pristine (-111) facet of m-HfO2, one impact of a neutral 5 eV F atom, incident along the normal, on a line that passes 0.80 Å from O 1.2 Å below the top and 1.59 Å from Hf 1.2 Å below the top, slab at 0 K | r2SCAN molecular dynamics (remark: not checked against measurements; one trajectory, not a mean) | relaxed depth of the F that stays (below the host's highest atom, negative above it): -0.700 Å | number of the slab's bonds left broken (between the atoms that remain, after relaxing): 0.00